Q: What does PET-MAD-S 1.6+D3(BJ) (machine-learned potential) give for a neutral Ga vacancy (V_Ga) (site 1 of 3) in ordered Ga0.5Al0.5Sb (space group Pm) (24-atom cell, from the pure elements)?
A: The defect formation enthalpy ΔHf is 2.58 eV.

Q: What does DFT (LDA) give for a neutral Li interstitial in rock-salt YN (space group Fm-3m) (32-atom cell, Y-rich) (remark: doubtful: it includes the strain energy of another functional's geometry)?
A: The defect formation enthalpy ΔHf is 1.53 eV.

Q: What does TPSS give for a neutral F vacancy (V_F) (next to 1 Mg and 2 Zn) in ordered Mg0.5Zn0.5F2 (space group Cmmm) (under -2% of biaxial strain in the (001) plane ({001} on the underlying tetragonal axes), 24-atom cell, from the pure elements) (remark: doubtful: it includes the strain energy of another functional's geometry)?
A: The defect formation enthalpy ΔHf is 5.83 eV.

Task: estimate the PET-OMAD-S (machine-learned potential) result for a neutral Cu-on-P antisite in LiCu2P2 (space group I4/mmm) (25-atom cell, from the pure elements).
Answer: defect formation enthalpy ΔHf 1.25 eV

Task: estimate the DFT-PBE result for a neutral native Na interstitial (Na_i) in NaCsH2O2 (space group Pm) (48-atom cell, from the pure elements).
Answer: defect formation enthalpy ΔHf 0.47 eV

Task: estimate the MACE-MPA-0 (machine-learned potential) result for a neutral Zn vacancy in MgZnO2 (space group P3m1) (under -4.5% of biaxial strain in the (0001) plane, 36-atom cell, from the pure elements).
Answer: defect formation enthalpy ΔHf 4.22 eV

Task: estimate the DFT-PBE result for a neutral H interstitial defect (H_i) in Ti2CN (space group R-3m) (28-atom cell, from the pure elements).
Answer: defect formation enthalpy ΔHf 1.45 eV

Q: What does DFT-PBE give for a neutral Ba-on-Ca antisite in Ba2CaWO6 (space group I4/m) (40-atom cell, from the pure elements) (remark: doubtful: it includes the strain energy of another functional's geometry)?
A: The defect formation enthalpy ΔHf is 3.23 eV.

Q: What does PET-OMAD-S (machine-learned potential) give for a neutral Ta vacancy in TaWS2Se2 (space group P-6m2) (24-atom cell, from the pure elements) (remark: doubtful: it includes the strain energy of another functional's geometry)?
A: The defect formation enthalpy ΔHf is 4.09 eV.

Task: estimate the DFT-PBE result for a neutral Si vacancy (V_Si) in SnMg2SiN4 (space group I-4) (40-atom cell, from the pure elements).
Answer: defect formation enthalpy ΔHf 11.30 eV

Q: What does DFT-PBEsol give for a neutral Pb vacancy (V_Pb) in Pb2Pd (space group I4/mcm) (24-atom cell, Pb-rich)?
A: The defect formation enthalpy ΔHf is 1.07 eV.

Q: What does MACE-MPA-0+D3(BJ) (machine-learned potential) give for a neutral lattice vacancy (V_Te) in Te-I (27-atom cell, from the pure elements) (remark: doubtful: it relaxed to a cell whose proportions differ from the given one's by over 8%)?
A: The defect formation enthalpy ΔHf is 0.50 eV.
In experiments on Te (P3121), the vacancy formation energy is 0.8 eV (single crystal, approximate, from quenched-in acceptor concentration attributed to vacancies, quenching).